- CH3N adsorbed on Si-terminated CoSi2(111): RPBE//rev-vdW-DF2 (remark: the same calculation in rev-vdW-DF2 missed its lab check) formation energy (against CH4(g), NH3(g) and H2(g)) 1.76 eV
- MoF3 adsorbed on Mo/N-terminated β-Mo2N(001): rev-vdW-DF2 shortest bond from adsorbate Mo to surface Mo 2.62 Å, shortest bond from adsorbate F to surface Mo 2.08 Å, longest Mo-F bond length within the adsorbate 2.02 Å
- nickel monosilicide in Pnma, Cr_Si center: r2SCAN (remark: not checked against measurements) formation energy relative to that of Cr's most stable site (extreme Ni-rich limit, where a native defect costs no energy) 0.00 eV, formation energy relative to that of Cr's most stable site (extreme Si-rich limit, where a native defect costs no energy) 3.29 eV, formation energy relative to that of Cr's most stable site (chemical potentials midway between their two extremes) 1.19 eV
- wurtzite AlN with 8.33% B on the cation sublattice, the B atoms occupying only every other basal plane, unstrained single-domain Al44B4N48 supercell: r²SCAN+rVV10 (remark: this method missed its lab check) piezoelectric constant d33 4.7 pm/V, piezoelectric constant d31 -1.9 pm/V, piezoelectric constant d15 -1.5 pm/V, piezoelectric constant d33,f of a clamped film (along c) 3.66 pm/V
- vapor-phase reaction of Rh(acac)(CO) with SiH4 to form the oxidative-addition product RhH(SiH3)(acac)(CO), acac: acetylacetonate: PW6B95-D3(BJ)//ωB97X-D3(BJ) (remark: the same calculation in ωB97M-V missed its lab check on transition metals' reaction enthalpies; the bond is only partly broken in the product) reaction enthalpy at 298 K -153.2 kJ/mol
- amorphous InGaZnO4 of low density (5.53 g/cm³), In atom (bonded to 4 O; to 5 O without the defect; 2.47 Å from the defect) at an O vacancy holding one H (charge -1; as H on metal; the missing O was bonded to 1 In, 2 Ga and 1 Zn; nearest metals Ga at 1.8 Å, In at 2.5 Å, Ga at 2.5 Å, Zn at 2.7 Å and Zn at 2.9 Å): r2SCAN (remark: such values missed their lab check, which had only other elements; a learned potential made the glass; it may ionize in a larger cell; metals trap two of the electrons, and in HSE06 such forms are almost never as stable as charge +1; includes a lasting rearrangement of the glass) quadrupole coupling C_Q of ¹¹⁵In -234 MHz, field-gradient asymmetry η 0.09
- gas-phase dissociative ionization e⁻ + Nb(NtBu)H2 → Nb(NtBu)H + H⁺ + 2 e⁻: PBE0-D3(BJ)//ωB97X-D3(BJ) (remark: not checked against measurements) thermochemical threshold energy at 0 K 16.47 eV
- reaction Ru(chd)* → Ru(cyclo[CH2CHCHCHCHCH])* + H* on Ru/Si-terminated CsCl-type RuSi(110), chd: 1,3-cyclohexadiene: harmonic transition-state theory on RPBE//rev-vdW-DF2 (remark: the barrier may be too low, as DFT didn't follow the whole path) log10 of the forward rate constant in s⁻¹ (200 °C) 9.2, log10 of the forward rate constant in s⁻¹ (300 °C) 9.9, log10 of the forward rate constant in s⁻¹ (400 °C) 10.4, log10 of the backward rate constant in s⁻¹ (300 °C, per site at unit coverages) 10.1
- a single Ti adatom on bare TiN(100): transition-state theory on rev-vdW-DF2 with r²SCAN+rVV10's prefactor (remark: the same calculation in r2SCAN+rVV10 missed its lab check on barriers; the program warned about an electronic state) rate per path of hopping in the easiest direction (25 °C) 2.8e+08 s⁻¹, rate per path of hopping in the easiest direction (100 °C) 1.7e+09 s⁻¹, rate per path of hopping in the easiest direction (250 °C) 1.3e+10 s⁻¹, rate per path of hopping in the easiest direction (400 °C) 4e+10 s⁻¹
- amorphous oxide of In and Ga in the atomic ratio 1:5, Ga atom (bonded to 4 O; 3.77 Å from the defect) at interstitial H (charge -1; as a hydroxyl; nearest metals Ga at 2.4 Å, Ga at 2.7 Å, In at 2.7 Å, Ga at 2.9 Å and Ga at 3.6 Å): LAK on r²SCAN geometries (remark: such values missed their lab check; a learned potential made the glass; metals trap two of the electrons, and in HSE06 such forms are almost never as stable as charge +1; includes a lasting rearrangement of the glass) quadrupole coupling C_Q of ⁷¹Ga 25.8 MHz
- Ru(acac)3 adsorbed on Ru(0001) precovered with 3.8 NH per nm², 1.59 nm² cell, acac: acetylacetonate: rev-vdW-DF2 (remark: this method missed its lab check on clean surfaces) adsorption energy (negative if bound) -2.22 eV, change in adsorption energy from the clean surface (positive if weaker) 0.93 eV
- clean (110)-oriented GaAs surface, reaction SiH4(g) → SiH3* + H* (dissociative adsorption; SiH3 goes to the As atom and H to the Ga atom) at two bonded surface atoms (bare Ga and bare As), 1.35 nm² supercell: r²SCAN+rVV10 length of the new Si-As bond in the product 2.34 Å, length of the new H-Ga bond in the product 1.55 Å
- MoOBr(ads) → MoO(ads) + Br(ads) on the Mo(111) surface: RPBE//rev-vdW-DF2 activation barrier from the adsorbed reactant 0.43 eV
- K on Ta's site in amorphous Ta2N, mean over sites: r2SCAN (remark: not checked against measurements; a learned potential made the glass; some hops differ from the host atom's; only 1 site gave a value; sites were chosen for an easy hop of the host's atom) binding energy to a neighbouring Ta vacancy (positive if they attract) 2.73 eV
- amorphous oxide of Ga and Zn in the atomic ratio 1:1, O atom (neighbours Ga at 1.89 Å (which has 4 O), Ga at 1.90 Å (5 O), Ga at 1.99 Å (4 O); 3.97 Å from the defect) at an O vacancy holding one H (charge +1; as H on metal; the missing O was bonded to 2 Ga and 1 Zn; nearest metals Zn at 1.9 Å, Ga at 2.1 Å, Ga at 2.2 Å, Ga at 3.2 Å and Zn at 3.2 Å): HSE06 ΔSCF on r²SCAN geometries (remark: not checked against measurements; a learned potential made the glass; without the cell's charged background, about 0.2 eV higher per unit of positive charge) core-level O 1s binding-energy shift (relative to its element's mean in the defect-free film) 0.33 eV
- gas-phase dissociation MoO2Cl(OtBu) → MoOCl(OtBu) + O: ωB97M-V//ωB97X-D3(BJ) (remark: not checked against measurements) bond dissociation energy at 0 K 6.07 eV